Computed values

Q: What does PBEsol give for the band of the bend of SiH bonded to Ge and two Si (2 modes per cell) at the reacting site after the step SiH3CH3(g) → SiH2CH3* + H* (at the two atoms of one dimer (bare Si and bare Ge)) on clean Si(001)-2×1 (2.4 nm² cell) (remark: not checked against measurements; the product may have lower forms)?
A: The infrared intensity (per cell, field normal to the surface) is 0.2 km/mol.

Q: What does rev-vdW-DF2 give for the band of the symmetric C-H stretch of CH3 bonded to N (2 modes per cell) at the reacting site after the step O-H* + O-Hf(NEtMe)3* → (O)2Hf(NEtMe)2* + HNEtMe (earlier: Hf(NEtMe)4 binds at O-H and loses NEtMe as HNEtMe) on amorphous SiO2 with 4.1 OH per nm² (1.5 nm² cell) (remark: not checked against measurements; one small patch, and a learned potential made the glass; the product may have lower forms)?
A: The infrared intensity (per cell, field normal to the surface) is 2.6 km/mol.

Q: What does rev-vdW-DF2 give for the band of the bend of NH bonded to two Si (mixed with the Si-N stretch of NH2 bonded to Si; the 3rd highest in wavenumber of 3 such; one mode per cell) at the reacting site after the step N-H* + SiMe2(NMe2)2 → N-SiMe2(NMe2)* + HNMe2 on β-Si₃N₄(0001) covered with NH₂ (6.0 nm⁻²) and NH (6.0 nm⁻²) (1.5 nm² supercell) (remark: not checked against measurements; the product may have lower forms)?
A: The infrared intensity (per cell, field normal to the surface) is 1.5 km/mol.